DFT results

PBEsol ΔSCF on r²SCAN+rVV10 geometries predicts that a surface Cu atom (bonded to 9 Cu, and to Sn of the adsorbate; level with the adsorbate-free surface's top heavy atom; one of 3 alike) beside reacted Sn(NMe2)4 (split into C6H18N3Sn (on Cu) and C2H6N (on Cu)) on bare Cu(111) (coverage 0.67 per nm²) (remark: its lab check passed, but had no case like this; other products may be lower) has a core-level Cu 2p3/2 binding energy (from the Fermi level, calibrated to one measured line) of 932.84 eV and a core-level Cu 2p3/2 binding-energy shift (relative to the substrate's own line) of 0.03 eV. PBEsol ΔSCF on r²SCAN+rVV10 geometries predicts that a surface Cu atom (bonded to 2 H and O, and to B of the adsorbate; 0.5 Å below the adsorbate-free surface's top heavy atom) beside reacted B2H6 (rearranged) on clean Cu₂O(111) surface (coverage 0.81 per nm²) (remark: its lab check passed, but had no case like this; another termination may be more stable; the surface is metastable, as it has a lower form; includes a rearrangement of the slab; its calibration, in a metal, may not carry over; other products may be lower; less sure for a transition metal in a compound) has a core-level Cu 2p3/2 binding energy (from the vacuum level of the adsorbate-free surface, calibrated to one measured line) of 937.90 eV. r²SCAN ΔSCF on r²SCAN+rVV10 geometries gives a Cu atom (in C5H7CuO2; bonded to 2 O, and to 3 Rh of the surface) of the adsorbed product of the step Cu(acac)2 → Cu(acac)* + acac* on pristine Rh(111) (coverage 1.01 per nm²) (remark: its lab check passed, but had no case like this; its calibration, in a metal, may not carry over; the product may have lower forms; less sure for a transition metal in a compound) a core-level Cu 2p3/2 binding energy (from the Fermi level, calibrated to one measured line) of 931.55 eV. HSE06 ΔSCF on r²SCAN+rVV10 geometries gives a Cu atom (in C5H7CuO2; bonded to 2 O, and to 2 Si of the surface) of the adsorbed product of the step Si-H* + Cu(acac)2 → Si-Cu(acac)* + Hacac on hydrogen-passivated Si(100)-2×1 surface with a single H on every dimer atom (coverage 0.85 per nm²) (remark: its lab check passed, but had no case like this; its calibration, in a metal, may not carry over; the product may have lower forms; less sure for a transition metal in a compound) a core-level Cu 2p3/2 binding energy (from the vacuum level of the adsorbate-free surface, calibrated to one measured line) of 937.40 eV.